LAK on r2SCAN geometries predicts that F-43m GaP containing 7.7×10²⁰ cm⁻³ of Te_P defects (3.12% of P sites) (neutral dopants in a periodic supercell, undoped r2SCAN lattice parameters, without SOC) (remark: not checked against measurements) has a rigid-band Fermi level above the CBM of the pristine host at the same electron density of 0.212 eV and a DOS at the Fermi level in the rigid-band approximation (undoped host, same electron density) of 5.9e+21 per eV per cm³.